First-principles data

Crystal & Space group & Theory & Density of states within about 0.4 eV of the Fermi level [states/eV per atom] \\
\hline
MgRh4O8 & R3m & GGA-PBEsol & 0.612 \\